First-principles data

1. CuMgO2 (Cmme): r2SCAN ΔEf -1.83 eV per atom
2. Ca2LaTaO6 (Pc, no. 7): r2SCANh static dielectric constant κ 27.1 [experiment: Ca(La0.5Ta0.5)O3 (alloy, perovskite, P21/c): static permittivity = 23 (ceramic, microwave frequency)]
3. HgZn3Se4 (Pmn21, no. 31): strained cells' levels (r2SCAN, without spin-orbit coupling) DP constant for holes 2.4 eV
4. Sc4GeS3 (Cmmm, no. 65), (201) slab: r2SCAN vacuum work function 3.20 eV
5. Mn2O(BO3) (P21/c, no. 14): r2SCAN+U mean atomic volume 10.3 Å^3/atom
6. In2HfO5 (Pnma, no. 62), temperature: 300: Boltzmann equation in the hybrid HSE06 mean phonon thermal conductivity at 300 K from Boltzmann transport with the HSE06 hybrid functional 2.54 W/m·K, lattice thermal conductivity along the least conductive direction at 300 K (BTE, HSE06) 2.04 W/m·K, max/min LTC anisotropy at 300 K (DFT-HSE06 + BTE) 1.42, mean frequency-normalised phonon linewidth at 300 K from HSE06 Boltzmann transport 6.06 %, coherence fraction κC/κL at 300 K (HSE06, BTE) 27.95 %
7. lapieite (CuNiSbS3): perturbation theory (r2SCAN) optical dielectric constant (AMSET input) 19.6
8. BaSr4Ti5O15 (P4/mmm, no. 123): HSE06 mean atomic volume 12.0 Å^3/atom
9. La2Be2O5 (C2/c, no. 15), (111) slab: r2SCAN surface energy 1.17 J m⁻²
10. LaPt5 (P6/mmm, no. 191): the Boltzmann equation for a metal (on r2SCAN's electron-phonon coupling, with PBEsol's spin-orbit correction) conduction-electron mean free path at 300 K calculated with r2SCAN plus any correction for spin-orbit interaction 4.3 nm, phonon-limited electrical resistivity at 300 K (r2SCAN, including any spin-orbit correction) 32.73 uOhm cm, ρ(300 K) for 8 nm × 8 nm wire (r2SCAN, SOC-corrected where applicable) 25.4 uOhm cm, Drude relaxation time at 300 K (r2SCAN, with any spin-orbit correction) 8.8 fs, ratio of the largest to the smallest principal resistivity 2.40, electron-phonon resistivity at 300 K along the direction of highest conductivity 20.01 uOhm cm
11. TaW (Pm-3m, no. 221): the bands' velocities (r2SCAN, with PBEsol's spin-orbit correction) Drude plasma frequency calculated with r2SCAN 7.86 eV
12. Sc3CrO6 (R-3), temperature: 300, mass of: Cr, mass: 192.2: Boltzmann equation in r2SCAN, with Cr's mass set to 192.2 (remark: without scattering by spins) orientation-averaged phonon thermal conductivity at 300 K from the Boltzmann transport equation using r²SCAN and a modified mass for one element 14.60 W/m·K, lattice thermal conductivity along the most conductive direction at 300 K (BTE, r2SCAN, atomic mass of one element changed) 14.95 W/m·K, lattice thermal conductivity along the least conductive direction at 300 K (BTE, r2SCAN, one element's atomic mass modified) 13.90 W/m·K, κL,max/κL,min at 300 K (r²SCAN, BTE, mass of one element modified) 1.08, mean phonon thermal conductivity of the isotopically pure crystal at 300 K from the Boltzmann transport equation in r2SCAN, with the mass of one element altered 14.72 W/m·K, κL along a at 300 K (BTE, r2SCAN, one element's mass modified) 14.95 W/m·K